DFT results

Crystal	Space group	Theory	Remark	ΔHf [eV per atom]
Ge1 O8 Si2 Sn1	No. 47	SCAN	doubtful: it includes the strain energy of another functional's geometry	-2.31